Relaxed structures from a DFT study of SiH3CH3 adsorbed on Ni/Si-terminated NiSi(111) precovered with 1.3 iPr-amd per nm²

They can include metastable forms and reference structures, such as a clean host or a free molecule. Learned potentials proposed many of the starting structures, and made any amorphous part.

A slab (C17H40N4Ni56Si65), relaxed in rev-vdW-DF2 with the first 68 atoms held:
182
Lattice="12.7812 0 0 -2.3901 12.0786 0 0 0 27.5" pbc="T T F"
Si 12.391 1.375 6
Si 5.402 4.395 6
Si 11.195 7.415 6
Si 4.207 10.434 6
Ni 7.761 0.351 6.214
Ni 0.773 3.371 6.214
Ni 6.566 6.391 6.214
Ni -0.422 9.41 6.214
Si 2.795 2.331 6.349
Si 8.588 5.351 6.349
Si 1.6 8.37 6.349
Si 7.393 11.39 6.349
Si 8.068 2.721 6.425
Si 1.08 5.741 6.425
Si 6.873 8.76 6.425
Si -0.115 11.78 6.425
Ni 10.09 1.681 6.56
Ni 3.102 4.701 6.56
Ni 8.895 7.721 6.56
Ni 1.907 10.74 6.56
Si 5.46 0.657 6.774
Si 11.253 3.677 6.774
Si 4.265 6.697 6.774
Si 10.058 9.716 6.774
Ni 4.741 2.824 7.511
Ni 10.534 5.844 7.511
Ni 3.546 8.863 7.511
Ni 9.339 11.883 7.511
Ni 1.213 1.257 7.78
Ni 7.007 4.277 7.78
Ni 0.018 7.296 7.78
Ni 5.811 10.316 7.78
Si 7.483 0.404 8.517
Si 0.494 3.424 8.517
Si 6.288 6.443 8.517
Si -0.701 9.463 8.517
Ni 8.646 2.4 8.731
Ni 1.658 5.42 8.731
Ni 7.451 8.439 8.731
Ni 0.463 11.459 8.731
Si 10.668 1.36 8.866
Si 3.16 1.75 8.942
Si 3.68 4.379 8.866
Si 8.953 4.77 8.942
Si 9.473 7.399 8.866
Si 1.965 7.789 8.942
Si 2.485 10.419 8.866
Si 7.758 10.809 8.942
Ni 5.182 0.71 9.077
Ni 10.975 3.73 9.077
Ni 3.987 6.749 9.077
Ni 9.78 9.769 9.077
Si 6.345 2.706 9.291
Si -0.643 5.725 9.291
Si 5.15 8.745 9.291
Si -1.838 11.765 9.291
Ni -0.167 1.853 10.028
Ni 5.627 4.873 10.028
Ni -1.362 7.892 10.028
Ni 4.432 10.912 10.028
Ni 9.087 0.286 10.296
Ni 2.099 3.305 10.296
Ni 7.892 6.325 10.296
Ni 0.903 9.345 10.296
Si 8.368 2.453 11.033
Si 1.38 5.472 11.033
Si 7.173 8.492 11.033
Si 0.185 11.512 11.033
Ni 9.529 4.441 11.223
Ni 8.335 10.479 11.223
Ni 3.698 1.446 11.276
Ni 2.506 7.484 11.268
Si 5.733 0.385 11.405
Si 11.557 3.392 11.38
Si 4.542 6.426 11.402
Si 10.362 9.428 11.392
Si 11.024 0.77 11.451
Si 4.03 3.818 11.454
Ni -0.94 5.745 11.547
Si 9.826 6.812 11.455
Si 2.832 9.858 11.459
Ni 6.053 2.75 11.575
Ni 4.855 8.792 11.573
Ni -2.133 11.781 11.553
Si 7.242 4.741 11.786
Si 6.049 10.781 11.781
Si 1.404 1.728 11.887
Si 0.211 7.769 11.882
Ni 7.7 0.878 12.51
Ni 6.51 6.918 12.513
Ni 0.7 3.949 12.626
Ni -0.502 9.991 12.634
Ni 9.91 2.311 12.817
Ni 8.717 8.351 12.827
Ni 2.959 5.385 12.858
Ni 1.759 11.425 12.86
Si 9.222 4.387 13.617
Si 8.025 10.426 13.617
Ni 11.49 0.461 13.664
Si 3.403 1.403 13.662
Ni 4.542 3.472 13.656
Ni 10.3 6.499 13.667
Si 2.219 7.445 13.65
Ni 3.343 9.519 13.667
Si 6.463 2.323 13.944
Si 11.824 2.876 13.869
Si -0.485 5.486 13.878
Si 5.269 8.369 13.923
Si 10.632 8.912 13.897
Si -1.687 11.529 13.902
Ni 6.87 4.605 13.979
Si 4.957 5.859 13.96
Ni 5.67 10.648 13.97
Si 3.76 11.9 13.972
Ni 1.051 1.775 14.193
Ni -0.128 7.801 14.182
Si 9.264 0.509 14.255
Si 2.369 3.656 14.296
Si 8.075 6.546 14.27
Si 1.163 9.697 14.295
H 2.39 11.402 15.841
H 12.001 0.778 15.948
H 3.822 5.142 15.852
H 10.845 6.774 15.925
N 2.246 3.885 16.1
N 1 9.936 16.093
N 0.724 2.144 16.156
N -0.404 8.1 16.154
H 10.972 2.969 16.585
H 1.915 6.554 16.561
C 3.225 4.821 16.722
H 8.037 10.268 16.689
C 1.927 10.918 16.719
H 2.891 0.472 16.826
C 12.418 1.351 16.797
C 1.407 3.068 16.804
C 11.344 7.241 16.795
H 5.623 8.383 16.816
C 0.209 9.073 16.799
H 3.543 9.49 16.806
H -0.191 5.475 16.941
H 9.936 8.889 16.958
H 4.618 3.224 17.195
H -1.574 11.68 17.245
C 11.227 2.174 17.306
C 2.64 6.125 17.27
H 10.352 1.509 17.384
H 3.464 6.846 17.389
C 3.658 0.003 17.461
H 9.336 7.322 17.541
C 10.218 7.983 17.517
C 3.096 10.261 17.452
C 4.248 4.158 17.645
C -0.865 6.064 17.581
H 3.869 11.018 17.65
H 4.434 0.757 17.665
H 6.935 7.546 17.669
C 6.237 8.394 17.73
C 0.13 0.283 17.771
H 5.11 4.835 17.753
H 11.087 5.409 17.892
Si 7.167 10.018 17.876
H 6.235 11.178 18.025
H 9.662 11.77 18.121
H 11.374 2.642 18.29
C 1.35 3.212 18.304
H 2.15 6.021 18.25
C 0.051 9.274 18.286
H 2.826 9.798 18.413
H 0.811 11.804 18.421
H -0.311 6.363 18.485
H -0.769 9.977 18.491
H 1.529 4.242 18.621
H 5.577 8.24 18.598
H 10.447 8.267 18.552
H 0.646 0.687 18.653
H 0.389 2.89 18.703
H 3.863 3.946 18.652
H 0.96 9.683 18.731
H 2.128 2.577 18.754
H -0.178 8.33 18.785
H 8.044 9.994 19.092

A slab (C17H40N4Ni56Si65), relaxed in rev-vdW-DF2 with the first 68 atoms held:
182
Lattice="12.7812 0 0 -2.3901 12.0786 0 0 0 27.5" pbc="T T F"
Si 12.391 1.375 6
Si 5.402 4.395 6
Si 11.195 7.415 6
Si 4.207 10.434 6
Ni 7.761 0.351 6.214
Ni 0.773 3.371 6.214
Ni 6.566 6.391 6.214
Ni -0.422 9.41 6.214
Si 2.795 2.331 6.349
Si 8.588 5.351 6.349
Si 1.6 8.37 6.349
Si 7.393 11.39 6.349
Si 8.068 2.721 6.425
Si 1.08 5.741 6.425
Si 6.873 8.76 6.425
Si -0.115 11.78 6.425
Ni 10.09 1.681 6.56
Ni 3.102 4.701 6.56
Ni 8.895 7.721 6.56
Ni 1.907 10.74 6.56
Si 5.46 0.657 6.774
Si 11.253 3.677 6.774
Si 4.265 6.697 6.774
Si 10.058 9.716 6.774
Ni 4.741 2.824 7.511
Ni 10.534 5.844 7.511
Ni 3.546 8.863 7.511
Ni 9.339 11.883 7.511
Ni 1.213 1.257 7.78
Ni 7.007 4.277 7.78
Ni 0.018 7.296 7.78
Ni 5.811 10.316 7.78
Si 7.483 0.404 8.517
Si 0.494 3.424 8.517
Si 6.288 6.443 8.517
Si -0.701 9.463 8.517
Ni 8.646 2.4 8.731
Ni 1.658 5.42 8.731
Ni 7.451 8.439 8.731
Ni 0.463 11.459 8.731
Si 10.668 1.36 8.866
Si 3.16 1.75 8.942
Si 3.68 4.379 8.866
Si 8.953 4.77 8.942
Si 9.473 7.399 8.866
Si 1.965 7.789 8.942
Si 2.485 10.419 8.866
Si 7.758 10.809 8.942
Ni 5.182 0.71 9.077
Ni 10.975 3.73 9.077
Ni 3.987 6.749 9.077
Ni 9.78 9.769 9.077
Si 6.345 2.706 9.291
Si -0.643 5.725 9.291
Si 5.15 8.745 9.291
Si -1.838 11.765 9.291
Ni -0.167 1.853 10.028
Ni 5.627 4.873 10.028
Ni -1.362 7.892 10.028
Ni 4.432 10.912 10.028
Ni 9.087 0.286 10.296
Ni 2.099 3.305 10.296
Ni 7.892 6.325 10.296
Ni 0.903 9.345 10.296
Si 8.368 2.453 11.033
Si 1.38 5.472 11.033
Si 7.173 8.492 11.033
Si 0.185 11.512 11.033
Ni 3.724 1.42 11.215
Ni 2.528 7.476 11.239
Ni 8.335 10.478 11.213
Ni 9.496 4.462 11.261
Si 5.749 0.366 11.402
Si 11.518 3.374 11.418
Si 4.562 6.419 11.412
Si 9.821 6.839 11.44
Si 10.376 9.45 11.401
Si 11.009 0.774 11.502
Ni 6.025 2.732 11.528
Si 4.017 3.806 11.473
Ni -0.965 5.744 11.53
Si 2.84 9.845 11.467
Ni 4.863 8.785 11.59
Ni -2.128 11.81 11.577
Si 1.438 1.728 11.794
Si 6.044 10.787 11.792
Si 7.2 4.741 11.877
Si 0.226 7.753 11.86
Ni 7.7 0.898 12.521
Ni 0.699 3.905 12.523
Ni 6.491 6.955 12.621
Ni -0.476 9.976 12.607
Ni 8.764 8.409 12.831
Ni 1.768 11.436 12.84
Ni 9.927 2.357 12.872
Ni 2.937 5.367 12.851
Si 3.413 1.415 13.596
Si 9.238 4.448 13.644
Si 2.295 7.483 13.601
Si 8.025 10.479 13.582
Ni 11.503 0.495 13.729
Ni 4.518 3.507 13.69
Ni 10.327 6.528 13.663
Ni 3.339 9.573 13.703
Si 6.483 2.408 13.821
Si -0.542 5.385 13.821
Si -1.736 11.451 13.945
Ni 1.056 1.649 13.99
Si 11.892 2.862 14.033
Si 4.88 5.877 13.987
Si 5.257 8.435 13.971
Si 10.73 8.881 13.952
Ni 5.666 10.708 13.99
Si 3.735 11.943 13.991
Ni 6.925 4.751 14.18
Ni -0.025 7.733 14.151
Si 9.275 0.549 14.274
Si 2.292 3.567 14.281
Si 8.13 6.721 14.279
Si 1.134 9.733 14.266
H 8.125 8.998 15.673
H 1.339 11.915 15.735
H 0.459 5.686 15.903
H 6.008 3.108 16.134
N 7.891 7.012 16.054
N 0.376 7.713 16.133
N 0.904 9.955 16.056
N 6.979 4.895 16.19
H 8.371 2.618 16.488
H 10.277 8.244 16.65
C 8.101 8.387 16.593
C 1.176 11.298 16.636
H -0.935 11.808 16.725
C 7.448 5.959 16.806
C 0.434 6.375 16.772
C 0.7 8.815 16.779
C 6.532 3.681 16.916
H 11.068 6.09 16.851
H 2.602 6.437 16.964
H 5.963 8.61 16.963
H 3.288 10.846 16.956
H 10.297 0.94 17.128
H 9.349 11.997 17.1
C 7.71 2.803 17.35
C 9.454 8.624 17.272
C -0.029 11.929 17.339
C 6.92 8.926 17.407
H 9.6 9.709 17.397
H 6.944 10.026 17.379
C 2.475 11.403 17.447
H 5.167 0.383 17.49
H 2.538 0.932 17.452
H 0.08 2.695 17.469
C -0.845 6.009 17.525
C 1.733 6.048 17.521
H 1.835 4.952 17.571
H 7.34 1.828 17.705
H 4.725 4.644 17.657
C 11.11 0.541 17.753
H -0.779 4.967 17.869
C 5.459 3.894 17.993
H 4.918 2.945 18.133
H 8.316 3.249 18.153
C 7.544 6.05 18.31
H 9.535 8.165 18.269
C 0.884 8.855 18.275
H -0.224 11.52 18.342
H -1.03 6.648 18.402
Si 12.112 1.931 18.512
H 1.771 6.431 18.549
H 6.946 8.616 18.461
H 1.951 8.781 18.532
H 2.37 11.047 18.481
H 8.276 11.982 18.532
H 8.306 6.771 18.612
H 7.811 5.079 18.736
H 6.584 6.359 18.746
H 0.508 9.796 18.685
H 0.352 8.036 18.761
H 5.85 4.195 18.973
H 11.216 2.885 19.24
H 0.319 1.402 19.503

A slab (C17H40N4Ni56Si65), relaxed in rev-vdW-DF2 with the first 68 atoms held:
182
Lattice="12.7812 0 0 -2.3901 12.0786 0 0 0 27.5" pbc="T T F"
Si 12.391 1.375 6
Si 5.402 4.395 6
Si 11.195 7.415 6
Si 4.207 10.434 6
Ni 7.761 0.351 6.214
Ni 0.773 3.371 6.214
Ni 6.566 6.391 6.214
Ni -0.422 9.41 6.214
Si 2.795 2.331 6.349
Si 8.588 5.351 6.349
Si 1.6 8.37 6.349
Si 7.393 11.39 6.349
Si 8.068 2.721 6.425
Si 1.08 5.741 6.425
Si 6.873 8.76 6.425
Si -0.115 11.78 6.425
Ni 10.09 1.681 6.56
Ni 3.102 4.701 6.56
Ni 8.895 7.721 6.56
Ni 1.907 10.74 6.56
Si 5.46 0.657 6.774
Si 11.253 3.677 6.774
Si 4.265 6.697 6.774
Si 10.058 9.716 6.774
Ni 4.741 2.824 7.511
Ni 10.534 5.844 7.511
Ni 3.546 8.863 7.511
Ni 9.339 11.883 7.511
Ni 1.213 1.257 7.78
Ni 7.007 4.277 7.78
Ni 0.018 7.296 7.78
Ni 5.811 10.316 7.78
Si 7.483 0.404 8.517
Si 0.494 3.424 8.517
Si 6.288 6.443 8.517
Si -0.701 9.463 8.517
Ni 8.646 2.4 8.731
Ni 1.658 5.42 8.731
Ni 7.451 8.439 8.731
Ni 0.463 11.459 8.731
Si 10.668 1.36 8.866
Si 3.16 1.75 8.942
Si 3.68 4.379 8.866
Si 8.953 4.77 8.942
Si 9.473 7.399 8.866
Si 1.965 7.789 8.942
Si 2.485 10.419 8.866
Si 7.758 10.809 8.942
Ni 5.182 0.71 9.077
Ni 10.975 3.73 9.077
Ni 3.987 6.749 9.077
Ni 9.78 9.769 9.077
Si 6.345 2.706 9.291
Si -0.643 5.725 9.291
Si 5.15 8.745 9.291
Si -1.838 11.765 9.291
Ni -0.167 1.853 10.028
Ni 5.627 4.873 10.028
Ni -1.362 7.892 10.028
Ni 4.432 10.912 10.028
Ni 9.087 0.286 10.296
Ni 2.099 3.305 10.296
Ni 7.892 6.325 10.296
Ni 0.903 9.345 10.296
Si 8.368 2.453 11.033
Si 1.38 5.472 11.033
Si 7.173 8.492 11.033
Si 0.185 11.512 11.033
Ni 3.711 1.452 11.236
Ni 9.503 4.46 11.247
Ni 8.308 10.476 11.227
Ni 2.554 7.466 11.257
Si 5.702 0.355 11.391
Si 11.537 3.389 11.415
Si 4.046 3.804 11.428
Si 4.585 6.41 11.43
Si 9.82 6.83 11.447
Si 10.332 9.428 11.409
Si 2.813 9.865 11.446
Si 11.019 0.781 11.47
Ni 6.035 2.71 11.523
Ni -0.937 5.753 11.565
Ni 4.859 8.779 11.569
Ni -2.144 11.795 11.589
Si 1.434 1.694 11.718
Si 0.255 7.751 11.776
Si 6.022 10.783 11.838
Si 7.204 4.739 11.884
Ni 7.675 0.865 12.539
Ni -0.477 9.925 12.492
Ni 0.697 3.882 12.588
Ni 6.512 6.946 12.675
Ni 9.927 2.346 12.826
Ni 2.953 5.311 12.841
Ni 8.745 8.39 12.88
Ni 1.712 11.437 12.92
Ni 4.555 3.44 13.614
Si 9.269 4.434 13.613
Ni 10.347 6.507 13.643
Si 2.203 7.345 13.639
Ni 3.269 9.443 13.599
Si 8.008 10.424 13.616
Ni 11.485 0.429 13.704
Si 6.537 2.453 13.797
Ni 0.985 1.525 13.852
Si -0.532 5.359 13.895
Si 5.208 8.393 13.913
Si -1.752 11.346 13.938
Si 3.626 12.031 13.929
Si 11.864 2.804 14.018
Si 4.89 5.785 13.97
Ni -0.126 7.627 13.97
Si 10.752 8.884 13.969
Si 3.416 1.298 14.134
Si 9.305 0.561 14.196
Si 2.35 3.443 14.154
Ni 6.965 4.752 14.22
Si 1.092 9.534 14.217
Ni 5.585 10.727 14.178
Si 8.204 6.694 14.365
H 4.452 11.29 15.189
H 1.251 5.191 15.693
H 1.287 11.417 15.851
N 3.235 1.316 16.044
N 2.253 3.439 15.987
H 9.277 8.565 16.077
H 8.139 2.26 16.183
H 5.879 3.158 16.174
N 7.114 4.782 16.226
H 10.952 6.636 16.245
N 8.273 6.789 16.204
Si 6.244 10.511 16.36
H 7.723 10.294 16.471
C 1.602 4.643 16.587
H 3.457 5.782 16.639
C 3.49 0.008 16.712
C 2.674 2.357 16.68
C 9.193 7.781 16.85
H 5.616 0.369 16.942
C 6.575 3.585 16.916
C 7.789 5.703 16.88
H 5.629 8.118 16.901
H -1.038 11.676 16.884
H -0.264 3.571 16.953
H 4.222 9.192 16.999
C 7.667 2.537 17.142
C 10.606 7.239 17.095
H -1.475 8.084 17.202
C 5.294 9.111 17.239
H 5.992 11.722 17.217
C 2.572 5.608 17.271
C 0.34 4.368 17.412
H -0.268 5.284 17.417
H 2.064 6.576 17.41
H 0.029 10.369 17.436
C -0.105 11.463 17.429
C 2.39 12.045 17.531
H 7.242 1.625 17.585
H 8.471 2.889 17.806
H 2.625 10.998 17.777
H 5.133 4.774 18.043
H 10.674 6.634 18.011
C 8.678 8.49 18.116
H 7.588 8.585 18.127
H 9.1 9.505 18.141
C 2.444 2.314 18.166
H 4.982 3.015 18.237
C 5.701 3.84 18.155
H 2.905 5.261 18.261
H 5.412 9.181 18.333
H 1.421 1.968 18.377
C 8.056 5.6 18.363
H 4.722 0.524 18.478
H 0.55 4.106 18.458
H -0.218 11.79 18.471
H 2.562 3.308 18.606
H 9.034 6.006 18.614
H 3.141 1.637 18.661
H 8.037 4.565 18.695
H 7.299 6.161 18.932
H 8.994 7.984 19.038
H 6.252 3.878 19.103

A slab (C17H40N4Ni56Si65), relaxed in rev-vdW-DF2 with the first 68 atoms held:
182
Lattice="12.7812 0 0 -2.3901 12.0786 0 0 0 27.5" pbc="T T F"
Si 12.391 1.375 6
Si 5.402 4.395 6
Si 11.195 7.415 6
Si 4.207 10.434 6
Ni 7.761 0.351 6.214
Ni 0.773 3.371 6.214
Ni 6.566 6.391 6.214
Ni -0.422 9.41 6.214
Si 2.795 2.331 6.349
Si 8.588 5.351 6.349
Si 1.6 8.37 6.349
Si 7.393 11.39 6.349
Si 8.068 2.721 6.425
Si 1.08 5.741 6.425
Si 6.873 8.76 6.425
Si -0.115 11.78 6.425
Ni 10.09 1.681 6.56
Ni 3.102 4.701 6.56
Ni 8.895 7.721 6.56
Ni 1.907 10.74 6.56
Si 5.46 0.657 6.774
Si 11.253 3.677 6.774
Si 4.265 6.697 6.774
Si 10.058 9.716 6.774
Ni 4.741 2.824 7.511
Ni 10.534 5.844 7.511
Ni 3.546 8.863 7.511
Ni 9.339 11.883 7.511
Ni 1.213 1.257 7.78
Ni 7.007 4.277 7.78
Ni 0.018 7.296 7.78
Ni 5.811 10.316 7.78
Si 7.483 0.404 8.517
Si 0.494 3.424 8.517
Si 6.288 6.443 8.517
Si -0.701 9.463 8.517
Ni 8.646 2.4 8.731
Ni 1.658 5.42 8.731
Ni 7.451 8.439 8.731
Ni 0.463 11.459 8.731
Si 10.668 1.36 8.866
Si 3.16 1.75 8.942
Si 3.68 4.379 8.866
Si 8.953 4.77 8.942
Si 9.473 7.399 8.866
Si 1.965 7.789 8.942
Si 2.485 10.419 8.866
Si 7.758 10.809 8.942
Ni 5.182 0.71 9.077
Ni 10.975 3.73 9.077
Ni 3.987 6.749 9.077
Ni 9.78 9.769 9.077
Si 6.345 2.706 9.291
Si -0.643 5.725 9.291
Si 5.15 8.745 9.291
Si -1.838 11.765 9.291
Ni -0.167 1.853 10.028
Ni 5.627 4.873 10.028
Ni -1.362 7.892 10.028
Ni 4.432 10.912 10.028
Ni 9.087 0.286 10.296
Ni 2.099 3.305 10.296
Ni 7.892 6.325 10.296
Ni 0.903 9.345 10.296
Si 8.368 2.453 11.033
Si 1.38 5.472 11.033
Si 7.173 8.492 11.033
Si 0.185 11.512 11.033
Ni 9.529 4.441 11.223
Ni 8.335 10.479 11.223
Ni 3.7 1.445 11.275
Ni 2.507 7.483 11.268
Si 5.733 0.384 11.405
Si 11.557 3.391 11.382
Si 4.542 6.425 11.402
Si 10.362 9.426 11.393
Si 11.024 0.77 11.451
Si 4.03 3.817 11.453
Ni -0.94 5.743 11.546
Si 9.826 6.811 11.454
Si 2.833 9.857 11.458
Ni 6.054 2.749 11.575
Ni 4.855 8.791 11.573
Ni -2.133 11.78 11.552
Si 7.243 4.741 11.786
Si 6.049 10.78 11.781
Si 1.405 1.727 11.886
Si 0.212 7.767 11.881
Ni 7.701 0.877 12.51
Ni 6.511 6.917 12.513
Ni 0.702 3.945 12.624
Ni -0.5 9.988 12.634
Ni 9.911 2.309 12.818
Ni 8.718 8.35 12.827
Ni 2.96 5.382 12.859
Ni 1.76 11.422 12.861
Si 9.222 4.385 13.617
Si 2.221 7.442 13.649
Si 8.025 10.424 13.617
Ni 11.492 0.458 13.664
Si 3.406 1.399 13.662
Ni 4.544 3.469 13.653
Ni 10.301 6.496 13.666
Ni 3.345 9.516 13.665
Si 6.465 2.323 13.944
Si 11.826 2.873 13.873
Si -0.485 5.481 13.876
Si 5.271 8.369 13.923
Si 10.634 8.908 13.9
Si -1.686 11.525 13.901
Ni 6.87 4.605 13.979
Si 4.957 5.858 13.959
Ni 5.671 10.647 13.97
Si 3.76 11.899 13.971
Ni 1.053 1.771 14.191
Ni -0.125 7.795 14.181
Si 9.265 0.507 14.255
Si 2.372 3.651 14.296
Si 8.077 6.545 14.27
Si 1.165 9.691 14.295
H 2.415 11.374 15.847
H 12.019 0.756 15.948
H 3.839 5.12 15.853
H 10.861 6.754 15.926
N 2.258 3.869 16.102
N 1.011 9.92 16.095
N 0.738 2.126 16.156
N -0.391 8.083 16.155
H 10.982 2.929 16.608
H 1.949 6.54 16.579
C 3.245 4.795 16.725
H 8.062 10.232 16.67
C 1.95 10.889 16.723
H 2.935 0.459 16.843
C 12.441 1.323 16.799
C 1.425 3.046 16.806
C -1.417 7.216 16.796
H 5.649 8.346 16.816
C 0.224 9.053 16.801
H 3.553 9.446 16.794
H -0.159 5.456 16.923
H 9.951 8.857 16.982
H 4.63 3.186 17.181
H -1.536 11.656 17.219
C 11.252 2.136 17.325
C 2.67 6.098 17.285
H 10.383 1.464 17.414
H 3.499 6.812 17.413
C 3.116 10.216 17.447
C 10.24 7.947 17.531
C 1.305 12.055 17.475
C 4.272 4.122 17.637
C -0.835 6.036 17.571
H 9.361 7.283 17.556
H 3.897 10.964 17.648
H 4.481 0.72 17.684
H 5.141 4.791 17.737
H 6.961 7.521 17.68
C 6.261 8.368 17.731
C 0.167 0.247 17.757
H 11.122 5.373 17.879
Si 7.19 9.995 17.859
H 6.258 11.155 17.992
H 9.706 11.724 18.106
H 11.407 2.604 18.307
C 1.381 3.177 18.308
H 2.178 5.988 18.263
C 0.072 9.246 18.29
H 2.845 9.748 18.405
H 0.845 11.776 18.432
H -0.28 6.331 18.474
H -0.75 9.945 18.501
H 0.687 0.645 18.64
H 3.895 3.911 18.647
H 1.559 4.205 18.631
H 5.601 8.223 18.599
H 10.475 8.224 18.568
H 2.165 2.541 18.746
H 0.423 2.849 18.712
H 0.98 9.658 18.733
H -0.15 8.299 18.786
H 8.065 9.984 19.076

A slab (C17H40N4Ni56Si65), relaxed in rev-vdW-DF2 with the first 68 atoms held:
182
Lattice="12.7812 0 0 -2.3901 12.0786 0 0 0 27.5" pbc="T T F"
Si 12.391 1.375 6
Si 5.402 4.395 6
Si 11.195 7.415 6
Si 4.207 10.434 6
Ni 7.761 0.351 6.214
Ni 0.773 3.371 6.214
Ni 6.566 6.391 6.214
Ni -0.422 9.41 6.214
Si 2.795 2.331 6.349
Si 8.588 5.351 6.349
Si 1.6 8.37 6.349
Si 7.393 11.39 6.349
Si 8.068 2.721 6.425
Si 1.08 5.741 6.425
Si 6.873 8.76 6.425
Si -0.115 11.78 6.425
Ni 10.09 1.681 6.56
Ni 3.102 4.701 6.56
Ni 8.895 7.721 6.56
Ni 1.907 10.74 6.56
Si 5.46 0.657 6.774
Si 11.253 3.677 6.774
Si 4.265 6.697 6.774
Si 10.058 9.716 6.774
Ni 4.741 2.824 7.511
Ni 10.534 5.844 7.511
Ni 3.546 8.863 7.511
Ni 9.339 11.883 7.511
Ni 1.213 1.257 7.78
Ni 7.007 4.277 7.78
Ni 0.018 7.296 7.78
Ni 5.811 10.316 7.78
Si 7.483 0.404 8.517
Si 0.494 3.424 8.517
Si 6.288 6.443 8.517
Si -0.701 9.463 8.517
Ni 8.646 2.4 8.731
Ni 1.658 5.42 8.731
Ni 7.451 8.439 8.731
Ni 0.463 11.459 8.731
Si 10.668 1.36 8.866
Si 3.16 1.75 8.942
Si 3.68 4.379 8.866
Si 8.953 4.77 8.942
Si 9.473 7.399 8.866
Si 1.965 7.789 8.942
Si 2.485 10.419 8.866
Si 7.758 10.809 8.942
Ni 5.182 0.71 9.077
Ni 10.975 3.73 9.077
Ni 3.987 6.749 9.077
Ni 9.78 9.769 9.077
Si 6.345 2.706 9.291
Si -0.643 5.725 9.291
Si 5.15 8.745 9.291
Si -1.838 11.765 9.291
Ni -0.167 1.853 10.028
Ni 5.627 4.873 10.028
Ni -1.362 7.892 10.028
Ni 4.432 10.912 10.028
Ni 9.087 0.286 10.296
Ni 2.099 3.305 10.296
Ni 7.892 6.325 10.296
Ni 0.903 9.345 10.296
Si 8.368 2.453 11.033
Si 1.38 5.472 11.033
Si 7.173 8.492 11.033
Si 0.185 11.512 11.033
Ni 3.724 1.42 11.214
Ni 2.527 7.477 11.239
Ni 8.333 10.478 11.214
Ni 9.495 4.463 11.262
Si 5.75 0.367 11.402
Si 11.518 3.377 11.412
Si 4.562 6.42 11.412
Si 9.821 6.839 11.443
Si 10.374 9.448 11.402
Si 11.008 0.774 11.5
Ni 6.025 2.733 11.528
Si 4.016 3.807 11.471
Ni -0.963 5.745 11.532
Si 2.84 9.846 11.469
Ni 4.863 8.786 11.591
Ni -2.13 11.811 11.575
Si 1.438 1.727 11.793
Si 6.043 10.789 11.795
Si 7.2 4.741 11.877
Si 0.225 7.753 11.863
Ni 7.7 0.899 12.523
Ni 0.701 3.904 12.52
Ni 6.49 6.956 12.623
Ni -0.478 9.976 12.605
Ni 2.934 5.367 12.85
Ni 8.763 8.407 12.834
Ni 1.767 11.438 12.839
Ni 9.926 2.356 12.87
Si 3.413 1.418 13.593
Si 9.237 4.443 13.649
Si 2.293 7.486 13.601
Si 8.021 10.478 13.585
Ni 11.501 0.494 13.727
Ni 4.516 3.507 13.686
Ni 10.327 6.526 13.665
Ni 3.335 9.575 13.708
Si 6.483 2.408 13.822
Si -0.543 5.382 13.826
Si -1.739 11.451 13.94
Ni 1.055 1.649 13.99
Si 11.893 2.861 14.015
Si 4.876 5.88 13.981
Si 5.256 8.439 13.973
Si 10.731 8.88 13.954
Ni 5.664 10.712 13.994
Si 3.73 11.945 13.994
Ni 6.916 4.747 14.177
Ni -0.023 7.731 14.156
Si 9.275 0.555 14.281
Si 2.29 3.567 14.282
Si 8.131 6.709 14.28
Si 1.126 9.742 14.265
H 8.16 8.973 15.685
H 1.067 11.965 15.719
H 0.472 5.686 15.922
N 0.871 9.97 16.049
H 5.807 3.2 16.117
N 7.901 6.988 16.057
N 0.401 7.718 16.141
N 6.921 4.9 16.184
H 8.117 2.499 16.501
C 8.13 8.358 16.602
C 0.996 11.336 16.623
H 10.732 3.028 16.712
H 10.302 8.173 16.667
H 11.451 0.036 16.792
C 7.424 5.945 16.804
C 0.51 6.384 16.782
H 2.684 6.448 16.802
C 0.722 8.825 16.779
H -1.165 11.551 16.771
C 6.372 3.725 16.905
H 3.153 11.155 16.903
H 11.166 6.014 17.005
H 5.994 8.604 16.971
C 9.485 8.576 17.283
C -0.266 11.816 17.347
H 2.149 0.836 17.425
C 7.465 2.752 17.353
C 1.863 6.074 17.436
C 6.954 8.904 17.419
H 9.65 9.659 17.396
H 6.993 10.003 17.402
C 2.284 11.6 17.412
H 4.837 0.61 17.461
H 1.97 4.98 17.506
C -0.711 6.026 17.632
C 11.06 0.445 17.738
H 7.008 1.818 17.716
H 4.665 4.853 17.654
H 9.978 0.246 17.766
Si 11.388 2.288 17.833
H 0.074 2.579 17.799
C 5.316 4.027 17.978
H 4.68 3.135 18.096
H -0.572 5.021 18.057
H 8.1 3.154 18.157
C 7.537 6.02 18.308
H 9.553 8.126 18.285
C 0.991 8.874 18.261
H 1.983 6.485 18.448
H 2.077 8.879 18.443
H 2.246 11.225 18.445
H -0.371 11.413 18.366
H -0.882 6.724 18.465
H 6.976 8.585 18.471
H 8.336 6.702 18.604
H 9.145 11.995 18.578
H 7.764 5.034 18.721
H 0.578 9.787 18.699
H 6.599 6.369 18.76
H 0.555 8.02 18.78
H 5.73 4.267 18.966
H 10.848 2.84 19.119
